{"compound": "aluminum nitride", "space_group": "P63mc", "system": "ordered alloy with P on 1 of 8 N sites, hexagonal wurtzite, P3m1-symmetric Al8N7P cell with no net charge, shear deformation in the (10-10)[-12-10] system, otherwise stress-free", "method": "DFT (r2SCAN)", "remark": "not checked against measurements; earlier instabilities weren't tested", "τ_ideal (true shear stress, first peak) [GPa]": 13.9, "engineering shear strain at peak shear stress [%]": 17.5, "Δτ_ideal/τ_ideal(pure host) [%]": -30.0}
{"compound": "Hf-doped (10-11)[1-210] symmetric tilt GB in hcp Ru", "system": "replacing the least crowded ruthenium atom, one solute atom for every 0.66 nm²", "method": "DFT (r2SCAN)", "remark": "this method missed its lab check", "segregation energy relative to a substitutional site in bulk Ru (negative = favorable segregation) [eV]": -0.52}
{"compound": "clean In-adatom InN(0001)-(2×2) surface", "system": "reaction H2O(g) → OH* + H* (dissociative adsorption; OH goes to the In rest atom and H to the In adatom) at an adatom and the nearest rest atom (bare In and bare In), 1.30 nm² supercell", "method": "r²SCAN+rVV10", "ZPE correction to the activation barrier, relative to the adsorbed state [eV]": -0.19, "change in the transition-state energy on including ZPE, versus separated reactants [eV]": -0.10, "ΔE_ZPE of adsorption, prior to reaction [eV]": 0.09, "ZPE correction to the reaction energy, separated reactants → product [eV]": -0.05}
{"compound": "CH3OH(ads) on TiSi2(021) (C49 structure, Si termination, a < c < b)", "method": "detailed balance with unit sticking on optB88-vdW//rev-vdW-DF2", "remark": "the same calculation in rev-vdW-DF2 missed its lab check on binding energies", "log10 of the desorption rate constant in s⁻¹ at 200 °C": 11.0, "log10 of the desorption rate constant in s⁻¹ at 300 °C": 11.7, "log10 of the desorption rate constant in s⁻¹ at 400 °C": 12.3}
{"compound": "gaseous (allyl)(cyclopentadienyl)palladium (PdCp(allyl))", "system": "C atom (bonded to H, 2 C and Pd; C-C 1.42 Å, C-Pd 2.06 Å), isolated molecule", "method": "RPBE ΔSCF on r²SCAN+rVV10 geometries", "remark": "its lab check passed, but lacked some of these elements", "vacuum-referenced C 1s core-level binding energy calibrated against one experimental peak [eV]": 290.62, "carbon 1s core-electron binding energy shift (ΔCEBE) from C bonded to 4 H in gaseous CH4 [eV]": -0.22}
{"compound": "α-quartz SiO2", "space_group": "P3221", "system": "interstitial O next to interstitial O, charge +1, spin 1/2, about C2 symmetry, nucleus: O with 1 O at 1.16 Å, part of the defect and with the most spin, mean of 2 alike", "method": "hybrid DFT (HSE06)", "a_iso(¹⁷O) [MHz]": -37.1, "uniaxial hyperfine constant b of the oxygen-17 nucleus (A∥ = a + 2b) [MHz]": -91.3, "electric quadrupole interaction constant eQV_zz/h of O-17 [MHz]": 9.19, "quadrupolar asymmetry parameter η_Q": 0.19, "net unpaired spin inside the atomic Voronoi polyhedron [electrons]": 0.507, "atomic s spin population ρ_s (PAW sphere) [electrons]": 0.007}
{"compound": "bare W(110)", "system": "C atom (bonded to 2 H, O and C) of intact adsorbed EtOH, coverage 0.88 per nm²", "method": "r²SCAN ΔSCF on r²SCAN+rVV10 geometries", "remark": "not checked against measurements", "core-level C 1s binding-energy shift (relative to C bonded to 2 H, O and C in gaseous EtOH, after adding the adsorbate-free surface's work function) [eV]": -0.63, "initial-state part of the C 1s shift (relative to C bonded to 2 H, O and C in gaseous EtOH, after adding the adsorbate-free surface's work function) [eV]": 1.83, "final-state (screening) part of the C 1s shift (relative to C bonded to 2 H, O and C in gaseous EtOH, after adding the adsorbate-free surface's work function) [eV]": -2.46}
{"compound": "Mn-substituted polar orthorhombic ZrO2 with Mn on 3.12% of cation sites and 1.56% of the O sites vacant to compensate it", "system": "relaxed lattice parameters and positions (zero stress), one Zr31MnO63 SQS, no configurational averaging", "method": "r²SCAN+rVV10", "CN_eff(Mn)": 5.6, "average bond distance of Mn to its bonded neighbors [angstrom]": 2.163, "CN_eff(Zr)": 6.7, "average bond distance of Zr to its bonded neighbors [angstrom]": 2.143, "CN_eff(O)": 3.4, "average bond distance of O to its bonded neighbors [angstrom]": 2.143}
{"compound": "elementary step HCOOH* + * → HCOO* + H* on Ir(211)", "method": "RPBE//rev-vdW-DF2", "energy barrier for the surface reaction from the adsorbed initial state [eV]": 0.20, "apparent activation barrier, referenced to the gas-phase reactant [eV]": -0.27}
{"compound": "layered hexagonal (held flat) GaN with La on 33.3% of the cation sites", "system": "clamped to the wurtzite phase's (0001) plane at +2% biaxial strain, one quasi-random Ga32La16N48 cell", "method": "DFT-PBEsol", "remark": "not checked against measurements", "cell parameter a [angstrom]": 3.500, "lattice parameter c [angstrom]": 5.576}
{"compound": "an isolated pair of neutral Cr and Ba atoms", "system": "lowest electronic state found, the interaction energy over the bare nuclei's repulsion", "method": "scalar-relativistic r²SCAN", "remark": "not checked against measurements", "screening function φ(2.2 Å)": 8.73e-05, "screening function φ(2.4 Å)": 1.9e-05, "screening function φ(2.6 Å)": -2.16e-05, "screening function φ(2.8 Å)": -5.93e-05}
{"compound": "gas-phase dissociative ionization e⁻ + SnCp2 → SnCp + Cp⁺ + 2 e⁻", "method": "PBE0-D3(BJ)//ωB97X-D3(BJ)", "remark": "not checked against measurements", "thermodynamic threshold (T = 0 K) [eV]": 10.95}
{"compound": "gaseous Sn(NMe2)3", "method": "PBE0-D3(BJ)", "Sn-N bond length (central atom to ligand) [angstrom]": 2.069, "intrinsic atomic orbital (IAO) charge of the central Sn atom [e]": 0.90, "Bader charge of the central Sn atom [e]": 1.41}
{"compound": "elementary step CNH2* + * → CNH* + H* on Mo(321)", "method": "rev-vdW-DF2", "length of the breaking N-H bond in the transition state [angstrom]": 1.42, "magnitude of the TS imaginary frequency with the slab atoms held fixed [1/cm]": 1319, "Bader charge on the adsorbate in the transition state (net) [e]": -1.10, "ZPE difference between transition state and initial state [eV]": -0.24}
{"compound": "amorphous hydrogenated silicon carbonitride (a-SiCN:H) containing 21 at.% hydrogen (Si46N32C26H28 model)", "system": "reaction Si-N + HF → Si-F + H-N of one molecule with one Si-N bond, at one 1.79 Å bond picked as typical, with the attacked Si bonded to 3 N and 1 C, and the leaving N to 3 Si at angles of 116° and 120° to the bond, before the molecule comes", "method": "r²SCAN+rVV10", "remark": "the glass is a bond-switching model", "Bader atomic charge Q of the attacked silicon centre [e]": 3.01, "Bader charge of the leaving nitrogen [e]": -2.29}
{"compound": "SrTiO3/BaTiO3 superlattice (perovskite structure, (110) orientation)", "system": "alternating slabs of 1 and 1 cation planes, mechanically free, Pm", "method": "r²SCAN+rVV10", "remark": "not checked against measurements", "VBM O fraction": 0.99, "CBM Ti fraction": 0.93, "CBM O fraction": 0.05}